Computed values

Crystal & Symmetry & Theory & Calculated E_gap [eV] \\
\hline
KRu(SO4)2 & C2/m & hybrid DFT (HSE06) & 2.4 \\